Simulation summary

Formula  Symmetry  System  Method  Result
ordered Cs0.5K0.5ClO4  #166  (10-14) face  r²SCAN  ionization potential 7.56 eV
MgGaO(BO3)  Pnma  -  HSE06, of the electrons alone, at long wavelengths  RI 1.751; linear birefringence 0.039
NaBiCl4  P2/c  (100) surface  the study of adsorption in HSE06 (starting from r2SCAN's structures)  CO adsorption energy (HSE06) -0.01 eV
Tl2BiTe3  #71  -  r2SCAN+rVV10  compression modulus 37 GPa
Sc5TiN6  #12  -  revTPSS  net magnetic moment μ 0.00 Bohr magnetons per atom
Ba2CdSb2  #36  (0 1 0) face  r2SCAN+rVV10  surface energy γ 0.65 J/m²
GdAuAl2  Cmcm  -  r²SCAN  maximum local moment m_max 7.16 μB; spontaneous magnetization 0.00 T; absolute spin polarisation at the Fermi level 0.00 %; E(lowest non-FM order) − E(FM) -21 meV per magnetic atom
indium(III) selenide (In2Se3)  #164  -  r2SCAN+rVV10  net magnetic moment μ 0.00 Bohr magnetons per atom